{"formula": "tetragonal Sr₂Sb", "sg": "P4/nmm", "xc": "DFT (r2SCAN)", "maximum atomic magnetic moment μ_max [Bohr magnetons]": 0.22, "saturation magnetization [T]": 0.00, "E(lowest non-FM order) − E(FM) [meV per magnetic atom]": -3}